First-principles data

crystal & symmetry & method & ρ(300 K) for 8 nm × 8 nm wire from r2SCAN [micro-ohm cm] \\
\hline
C15 TaV$_{2}$ & - & r2SCAN meta-GGA & 125.8 \\
L21-Ni$_{2}$TiAl & - & r2SCAN meta-GGA & 48.3 \\
Pd$_{2}$Hg & Immm & r2SCAN meta-GGA & 10.4 \\
HfH & P42/mmc & r2SCAN meta-GGA & 19.1 \\
Sc$_{2}$PtZn & Fm$\bar{3}$m & r2SCAN meta-GGA & 40.4 \\
NaCa$_{2}$N & P6$_{3}$/mmc & r2SCAN meta-GGA & 18.9 \\
NaCa$_{4}$ & P6$_{3}$/mmc & r2SCAN meta-GGA & 23.1 \\
YScTe$_{2}$ & P$\bar{3}$m1 & r2SCAN meta-GGA & 43.4 \\
PrRh2Si2 & I4/mmm & r2SCAN meta-GGA & 25.1 \\
Nb3Ir & Pm-3n & r2SCAN meta-GGA & 43.6 \\
CaIr$_{2}$Ge$_{2}$ & I4/mmm & r2SCAN meta-GGA & 25.2 \\
YNi2GeP & I4mm & r2SCAN meta-GGA & 19.6 \\